Task: estimate the r2SCAN+rVV10 result for Ra2CuO2Cl (R-3m).
Answer: rigidity modulus 13.1 GPa, Young modulus 35.9 GPa, negative ratio of transverse to axial strain 0.37, D_calc 6.05 g cm⁻³, hydrostatic bulk modulus 45.3 GPa and A^U 0.75

Q: What does r2SCAN+U give for Zn3MnF8 (Cm)?
A: The average volume per atom is 13.8 Å^3/atom.

Q: What does r2SCAN+rVV10 give for Gd2SbI2 (P-3m1)?
A: The Gd–Sb nearest-neighbor distance is 3.04 angstrom and the Gd–I nearest-neighbor distance is 3.18 angstrom.

Task: estimate the r2SCAN+U result for CrVO4 (P21).
Answer: elastic tensor component C11 304 GPa, elastic tensor component C12 148 GPa, elastic tensor component C13 108 GPa, elastic tensor component C22 232 GPa, elastic tensor component C23 116 GPa and elastic tensor component C33 350 GPa

Task: estimate the r2SCAN+U result for LiMn3CrO8 (R3m).
Answer: ab-plane effective electron mass 1.3 m0 and electron effective mass me* along the c direction 1.1 m0

Q: What does r2SCAN give for Ta3RuB7 (Cmcm)?
A: The interband part of Im ε(ω) at a photon energy of 0.5 eV is 79, the interband part of Im ε(ω) at a photon energy of 0.75 eV is 64, the interband part of Im ε(ω) at a photon energy of 1 eV is 58, the interband part of Im ε(ω) at a photon energy of 1.25 eV is 50, the interband part of Im ε(ω) at a photon energy of 1.5 eV is 39 and the interband part of Im ε(ω) at a photon energy of 2 eV is 30.

Q: What does r2SCAN shifted to the HSE06 gap give for La4Ga6O15 (Ima2)?
A: The RI at 589 nm (along a) is 1.91, the refractive index along the b axis at 589 nm is 1.93 and the nc(589 nm) is 1.95.

Task: estimate the r2SCAN result for TaCu2Zn3 (P4/mmm).
Answer: EFG tensor eigenvalue Vzz for Ta 19.7 ×10²¹ V/m², asymmetry parameter of the electric field gradient at Ta 0.00, modulus of the tantalum nuclear quadrupole coupling e²Qq/h 1508 MHz, frequency of the uppermost Ta NQR line 323 MHz, EFG tensor eigenvalue Vzz for Cu 0.73 ×10²¹ V/m² and asymmetry parameter of the electric field gradient at Cu 0.00